DFT results

gas-phase dissociative electron attachment e⁻ + SePh2 → SePh⁻ + Ph | ωB97M-V//ωB97X-D3(BJ) (remark: not checked against measurements) | thermochemical threshold energy at 0 K 0.87 eV
gas-phase dissociative ionization e⁻ + ScH(iPr)2 → Sc(iPr)2⁺ (rearranged) + H + 2 e⁻ | ωB97M-V//ωB97X-D3(BJ) (remark: not checked against measurements) | thermochemical threshold energy at 0 K 8.06 eV
gas-phase ion-pair formation e⁻ + Co(iPr-amd)2 → Co(iPr-amd)⁺ + iPr-amd⁻ + e⁻, iPr-amd: N,N'-diisopropylacetamidinato | ωB97M-V//ωB97X-D3(BJ) (remark: not checked against measurements) | thermochemical threshold energy at 0 K 8.21 eV
gas-phase dissociative ionization e⁻ + ZrCl3(SMe) → ZrCl3 + SMe⁺ (rearranged) + 2 e⁻ | r2SCAN-D4//ωB97X-D3(BJ) (remark: not checked against measurements) | thermochemical threshold energy at 0 K 11.53 eV